{"compound": "Sr₈As₅Cl", "space_group": "I-4, tetragonal", "method": "G₀W₀@r²SCAN (with r²SCAN's spin-orbit coupling added)", "calculated spin-orbit-corrected G0W0 minimum direct gap [eV]": 2.12, "calculated G0W0+SOC direct–fundamental gap difference [eV]": 0.00}
{"compound": "CdSiF6", "space_group": "R-3", "method": "G₀W₀@r²SCAN (with r²SCAN's spin-orbit coupling added)", "calculated spin-orbit-corrected G0W0 minimum direct gap [eV]": 10.27, "calculated G0W0+SOC direct–fundamental gap difference [eV]": 0.30}
{"compound": "K₂MgHfO₄", "space_group": "P2/m, monoclinic", "method": "G₀W₀@r²SCAN (with r²SCAN's spin-orbit coupling added)", "calculated spin-orbit-corrected G0W0 minimum direct gap [eV]": 6.32, "calculated G0W0+SOC direct–fundamental gap difference [eV]": 0.00}
{"compound": "YAlO3", "space_group": "Pnma", "method": "G₀W₀@r²SCAN (with r²SCAN's spin-orbit coupling added)", "calculated spin-orbit-corrected G0W0 minimum direct gap [eV]": 8.35, "calculated G0W0+SOC direct–fundamental gap difference [eV]": 0.00}
{"compound": "CdAlBO₄", "space_group": "I-4, tetragonal", "method": "G₀W₀@r²SCAN (with r²SCAN's spin-orbit coupling added)", "calculated spin-orbit-corrected G0W0 minimum direct gap [eV]": 6.48, "calculated G0W0+SOC direct–fundamental gap difference [eV]": 0.51}
{"compound": "In₂TeS₅", "space_group": "P1, triclinic", "method": "G₀W₀@r²SCAN (with r²SCAN's spin-orbit coupling added)", "calculated spin-orbit-corrected G0W0 minimum direct gap [eV]": 2.95, "calculated G0W0+SOC direct–fundamental gap difference [eV]": 0.14}
{"compound": "LiMgAs", "space_group": "F-43m, cubic", "method": "G₀W₀@r²SCAN (with r²SCAN's spin-orbit coupling added)", "calculated spin-orbit-corrected G0W0 minimum direct gap [eV]": 3.00, "calculated G0W0+SOC direct–fundamental gap difference [eV]": 0.55}
{"compound": "Ag₄TeSe₅", "space_group": "P-1, triclinic", "method": "G₀W₀@r²SCAN (with r²SCAN's spin-orbit coupling added)", "calculated spin-orbit-corrected G0W0 minimum direct gap [eV]": 0.96, "calculated G0W0+SOC direct–fundamental gap difference [eV]": 0.21}
{"compound": "HgZn₂Se₃", "space_group": "Imm2, orthorhombic", "method": "G₀W₀@r²SCAN (with r²SCAN's spin-orbit coupling added)", "calculated spin-orbit-corrected G0W0 minimum direct gap [eV]": 1.35, "calculated G0W0+SOC direct–fundamental gap difference [eV]": 0.00}
{"compound": "ZnAlAsS", "space_group": "R3m, rhombohedral", "method": "G₀W₀@r²SCAN (with r²SCAN's spin-orbit coupling added)", "calculated spin-orbit-corrected G0W0 minimum direct gap [eV]": 2.62, "calculated G0W0+SOC direct–fundamental gap difference [eV]": 0.00}
{"compound": "Ag₂CdSiSe₃S", "space_group": "Pc, monoclinic", "method": "G₀W₀@r²SCAN (with r²SCAN's spin-orbit coupling added)", "calculated spin-orbit-corrected G0W0 minimum direct gap [eV]": 2.22, "calculated G0W0+SOC direct–fundamental gap difference [eV]": 0.12}
{"compound": "ZnBeTe2", "space_group": "P-4m2", "method": "G₀W₀@r²SCAN (with r²SCAN's spin-orbit coupling added)", "calculated spin-orbit-corrected G0W0 minimum direct gap [eV]": 2.98, "calculated G0W0+SOC direct–fundamental gap difference [eV]": 0.24}
{"compound": "ZnGeAsP", "space_group": "Cc, monoclinic", "method": "G₀W₀@r²SCAN (with r²SCAN's spin-orbit coupling added)", "calculated spin-orbit-corrected G0W0 minimum direct gap [eV]": 1.66, "calculated G0W0+SOC direct–fundamental gap difference [eV]": 0.02}
{"compound": "Ga₂SeS", "space_group": "R3m, rhombohedral", "method": "G₀W₀@r²SCAN (with r²SCAN's spin-orbit coupling added)", "calculated spin-orbit-corrected G0W0 minimum direct gap [eV]": 2.55, "calculated G0W0+SOC direct–fundamental gap difference [eV]": 0.00}
{"compound": "defect chalcopyrite zinc gallium selenide", "method": "G₀W₀@r²SCAN (with r²SCAN's spin-orbit coupling added)", "calculated spin-orbit-corrected G0W0 minimum direct gap [eV]": 2.76, "calculated G0W0+SOC direct–fundamental gap difference [eV]": 0.00}
{"compound": "W₃MoSe₈", "space_group": "P-6m2, hexagonal", "method": "G₀W₀@r²SCAN (with r²SCAN's spin-orbit coupling added)", "calculated spin-orbit-corrected G0W0 minimum direct gap [eV]": 1.51, "calculated G0W0+SOC direct–fundamental gap difference [eV]": 0.20}